{"compound": "extra La atom in amorphous phosphosilicate with eight Si per P", "system": "q = +1, cell-to-cell mean", "method": "r²SCAN+rVV10 on r²SCAN geometries", "remark": "not checked against measurements; the glass is a bond-switching model; a lower path may be missing", "overall barrier to travel 10 Å from the most stable position [eV]": 2.54}
{"compound": "excess Ti atom in non-crystalline La2O3", "system": "q = +4, cell-to-cell mean", "method": "HSE06 on r²SCAN geometries", "remark": "not checked against measurements; a learned potential made the glass; a saddle is unconfirmed; a lower path may be missing; the glass settles at the lowest site, which raises the barrier", "overall barrier to travel 10 Å from the most stable position [eV]": 8.54}